DFT results

clean a-Al2O3 slab, surface Al atom (bonded to 3 O; 0.5 Å below the surface's top heavy atom) / PBEsol ΔSCF on r2SCAN+rVV10 geometries (remark: one small patch, and a learned potential made the glass) / Al 2p3/2 relative binding energy (substrate line set to zero) 0.05 eV